DFT results

When orthorhombic Ba3FeSbO7 (Cmcm) (element: O, face: (1 0 0)) is calculated with r²SCAN+U, the E_f(V_O) at the surface is 1.76 eV.
We ran r²SCAN+rVV10 on cubic ThTaN3 (Pm-3m) and found that its heat of formation is -1.6 eV/atom.
We ran DFT (r2SCAN) on orthorhombic Cu7Ag (Pmmm) and found that its ρ is 9.39 g/cc, its decomposition energy (negative if stable) is 50 meV atom⁻¹, its cohesive energy per atom is 3.72 eV/atom and its N(E_F) is 0.27 per eV per atom.
We ran BEEF-vdW, on RPBE's structures on tetragonal FeGe2 (110) (I4/mcm) and found that its H adsorption energy (BEEF-vdW) is -0.12 eV, its N adsorption energy (BEEF-vdW) is 0.11 eV and its E_ads(H) − E_ads(N) (BEEF-vdW) is -0.24 eV.
We ran r²SCAN+rVV10 on Hf6Zn6N (Fd-3m) (remark: the magnetic order is undecided) and found that its maximum local magnetic moment is 0.06 Bohr magnetons, its μ_0M_s is 0.06 T, its magnitude of the spin polarisation P at the Fermi energy is 18 % and its energy by which FM order is favored over the best competing order is 1 meV per magnetic atom.
We ran r²SCANh on SnNb(PO4)3 (R3c) and found that its heat of formation is -2.5 eV/atom.
We ran DFT-PBEsol on a dilute Co solute in HfRhSi (Pnma) and found that its solution energy of Co on the Rh site is -0.83 eV, its heat of solution of cobalt on the rhodium sublattice at the solubility limit is 0.13 eV and its change in supercell volume on replacing one rhodium atom with cobalt is -3.8 Å3.
When tetragonal KNb4O6 (P4/mmm) is calculated with DFT (r2SCAN), the heat of formation is -2.5 eV/atom.
When tetragonal ThCoBC (001) (P4/nmm) (no spin) is calculated with DFT (r2SCAN), the E_surf is 1.5 J m-2.
We ran r²SCAN+rVV10 on monoclinic BiHg4S2Cl5 (P2_1) and found that its heat of formation is -0.8 eV/atom.
We ran the study of adsorption in HSE06 (starting from r²SCAN+rVV10's structures) on monoclinic Na2GeS3 (100) (P2_1/c) and found that its DFT-HSE06 adsorption energy of atomic hydrogen is 1.02 eV.
When tetragonal Th5Si4 (P4_12_12) is calculated with DFT (r2SCAN), the mean atomic volume is 26 Å³ per atom.